1. cubic Ni4MnGd (F-43m): r2SCAN meta-GGA heat of formation -0.29 eV per atom
2. Ag2HgSnS4 (I-42m): r2SCAN meta-GGA heat of formation -0.30 eV per atom